First-principles data

MnSeO4 (space group Cmcm) was studied in r2SCAN+U, where its effective mass of holes in the a direction equals 2.6 m_0, its effective mass of holes in the b direction equals 11 m_0 and its hole mass parallel to the c-axis equals 14 m_0.